Simulation summary

We ran HSE06@PBE on the silver tantalum niobium oxide Ag<sub>2</sub>TaNbO<sub>6</sub> [R3] (+2.4% biaxial strain in the (11-20) plane) and found that its calculated E<sub>g</sub> is 3.74 eV.
We ran PBEsol on zinc-blende gallium(III) phosphide and found that its unit-cell edge length a is 5.437 Å, its theoretical density is 4.161 g/cm³ and its ⟨d<sub>NN</sub>⟩ is 2.354 Å. As measured, it has a = 5.449 Å (zincblende, 298 K) and a density of 4138 kg/m³ (zincblende, 298 K).
When the indium gallium selenide InGa<sub>3</sub>Se<sub>4</sub> [P3m1] is calculated with PBE+D3(BJ), the bulk elastic modulus is 30 GPa.
We ran TPSS on the sodium yttrium iron oxide NaY<sub>2</sub>FeO<sub>6</sub> [R-3] and found that its magnetization M is 0.30 μB/atom.
We ran r2SCAN+rVV10 on SnHfO3 [R-3] (-3% biaxial strain in the (0001) plane) and found that its hole effective mass (harmonic mean over directions) is 0.480 m_0, its energy difference ΔE with respect to the unstrained lattice is 22.25 meV atom⁻¹ and its mean in-plane normal stress in the tension-positive convention is -7.080 GPa.
When GeHfSi<sub>2</sub>Te<sub>8</sub> [P3m1] is calculated with r²SCAN (remark: doubtful: the result may have an error that comes from the set-up or the analysis), the mean first-shell distance at the Te site is 2.602 Å.
We ran PBEsol on Co<sub>2</sub>PtAl intermetallic [Pmmm] (-0.8% biaxial strain in the (100) plane) and found that its unit-cell edge length a is 2.670 Å, its b is 3.567 Å, its c lattice constant is 5.090 Å, its theoretical density is 11.64 g/cm³, its ⟨d<sub>NN</sub>⟩ is 2.488 Å and its shortest Co–neighbor distance in the first coordination shell is 2.434 Å.
We ran EAM (force field) on FePtPd<sub>2</sub> intermetallic [Fm-3m] and found that its V/N is 13.7 Å^3/atom.
We ran HSE06@PBE on Cd<sub>3</sub>MgS<sub>3</sub>Se [Pm] (on the lattice of MgZn3S3Se) and found that its calculated smallest direct gap is 2.607 eV.
We ran PBE+U on GdCuGa4 [Cmcm] and found that its formation enthalpy is -0.38 eV per atom.
We ran WC+SOC on the iron yttrium silicide Fe<sub>2</sub>YSi<sub>2</sub> [I4/mmm] and found that its DOS within ~0.2 eV of E<sub>F</sub> is 0.883 states/eV per atom.
We ran SevenNet-l3i5 (machine-learned potential) on Ru2Co [P63/mmc] and found that its formation enthalpy is -0.06 eV per atom.
When PbBi [P4/mmm] (-3% biaxial strain in the (110) plane) is calculated with SCAN, the DOS within ~0.2 eV of E<sub>F</sub> is 0.507 states/eV per atom and the Fermi-surface average of v<sub>F</sub> is 10.84 10⁵ m/s.
When the cadmium manganese telluride CdMnTe<sub>2</sub> [Cm] is calculated with PBE, the maximum atom-resolved spin moment is 4.660 Bohr magnetons.
When Mg<sub>2</sub>O<sub>6</sub>SiSn [R3] is calculated with PBE, the calculated E<sub>g</sub> is 3.38 eV.
We ran PET-OMat-S (machine-learned potential) on calcium thioaluminate [Fd-3m] and found that its formation enthalpy is -1.26 eV per atom.
We ran PET-OMat-S (machine-learned potential) on the lanthanum silicide LaSi<sub>6</sub> [Cmcm] and found that its Hill-averaged shear modulus G<sub>H</sub> is 40.58 GPa, its VRH Young's modulus is 104.5 GPa, its ν<sub>H</sub> is 0.287, its isotropic aggregate V<sub>P</sub> is 5.913 km s⁻¹, its polycrystalline transverse sound velocity is 3.229 km s⁻¹ and its θ<sub>D</sub>^el is 403.7 K.
When TiCo<sub>4</sub>Al intermetallic [F-43m] is calculated with MACE-MPA-0 (machine-learned potential), the lowest q = 0 optical phonon frequency ν<sub>opt</sub> (minus sign if imaginary) is 46.79 cm^-1.
When the titanium molybdenum sulfide TiMoS<sub>5</sub> [Pmn2<sub>1</sub>] is calculated with PET-MAD-S 1.6 (machine-learned potential) (remark: doubtful: it relaxed to a cell whose proportions differ from the given one's by over 8%), the Hill-averaged shear modulus G<sub>H</sub> is 11.82 GPa and the VRH Young's modulus is 30.76 GPa.
We ran r²SCAN on the manganese indium carbide Mn<sub>3</sub>InC [Pm-3m] (spins alternating (111) planes) (remark: doubtful: it includes the strain energy of another functional's geometry) and found that its energy difference ΔE with respect to the ferromagnetically initialised state is 34.03 meV per Mn atom.
When AsMg<sub>3</sub>P [Cmme] is calculated with HSE06@PBE, the calculated E<sub>g</sub> is 1.17 eV.
We ran mBJ on TiSi2O6 [C2] and found that its calculated smallest direct gap is 5.158 eV.
We ran r²SCAN on Ir2RhAl3 [P4/mmm] and found that its V/N is 13.4 Å^3/atom.
We ran PBE+U on the lithium copper iron oxide Li<sub>2</sub>Cu<sub>4</sub>FeO<sub>4</sub> [P4<sub>2</sub>/nmc] and found that its unit-cell edge length a is 7.202 Å and its c lattice constant is 4.611 Å.
We ran r²SCAN on the indium gallium nitride InGaN<sub>2</sub> [Pmn2<sub>1</sub>] (remark: doubtful) and found that its hole effective mass (harmonic mean over directions) is 0.219 m_0.
We ran PBE on TaAl5 [R-3c] (+1.5% uniaxial strain along [0001]) and found that its DOS within ~0.4 eV of E<sub>F</sub> is 0.293 states/eV per atom and its uniaxial stress (+ tensile, − compressive) is 3.342 GPa.
When hexagonal-diamond Ge [P63/mmc] is calculated with PBEsol, the Hill-averaged shear modulus G<sub>H</sub> is 46.58 GPa, the VRH Young's modulus is 113.0 GPa, the energy relative to the Cmcm phase is -74.32 meV atom⁻¹, the ν<sub>H</sub> is 0.213, the empirical Vickers hardness estimate is 7.033 GPa and the isotropic aggregate V<sub>P</sub> is 4.914 km s⁻¹. When Ge (Fd-3m) is measured, the shear modulus is 54.8 GPa, the Young's modulus is 138 GPa, the microindentation hardness is 800 kgf/mm² (single crystal) and the longitudinal speed of sound is 5400 m/s, or 5.4 km/s (low frequency). When Ge (diamond cubic, Fd-3m) is measured, the Poisson's ratio is 0.278 (125 to 375 K).
We ran PET-OMat-S (machine-learned potential) on CoN<sub>4</sub>Sc<sub>2</sub>Si [P-6m2] and found that its V/N is 11.5 Å^3/atom.
When Ge<sub>3</sub>Ni<sub>4</sub>Pt<sub>4</sub>Si<sub>5</sub> [Pm] (+3.6% uniaxial strain along [010]) is calculated with PBE, the calculated E<sub>g</sub> is 0.00 eV.
When MgCoTi2O6 [R3] (+1.2% uniaxial strain along [1-100]) is calculated with PBE, the unit-cell edge length a is 5.133 Å, the c lattice constant is 13.96 Å, the theoretical density is 4.338 g/cm³, the ⟨d<sub>NN</sub>⟩ is 1.918 Å, the shortest O–neighbor distance in the first coordination shell is 1.878 Å and the maximum distance from O to its first-shell neighbors is 2.208 Å.
We ran TPSS on the yttrium scandium gallium nitride YSc<sub>2</sub>GaN<sub>4</sub> [R-3m] and found that its electron effective mass is 0.31 m_0.
We ran revPBE on Br<sub>3</sub>Cs<sub>2</sub>H<sub>3</sub>Pb<sub>2</sub> [Pmm2] (remark: doubtful: it includes the strain energy of another functional's geometry) and found that its formation enthalpy is -0.75 eV per atom.